DFT results

crystal; symmetry; case; functional; work function [eV]
TaSiP; -; (100) film, approximately 8 Å thick, indexed in the unit cell of the ordered structure; PBEsol+SOC; 4.75
Sc6Mg2O; Fm-3m, No. 225; (111) surface, d_slab = 5.2 Å; HSE; 3.90